When Zn4S3Te in Cm is calculated with DFT-LDA, the mean electron mass is 0.15 electron masses.

When AgInO3 in R3m is calculated with CHGNet 0.3.0 (machine-learned potential) (remark: without LO-TO splitting), the top optical phonon is 528 cm⁻¹.

When TaNb5As2P4 in Imm2 (+1% strain applied along the [001] axis) is calculated with SevenNet-0 (machine-learned potential), the energy relative to the unstrained cell is 0.706 meV/atom and the uniaxial stress, positive in tension is 1.330 GPa.

When AlBiSc2O6 in R32 is calculated with r²SCAN, the calculated smallest direct gap is 1.987 eV.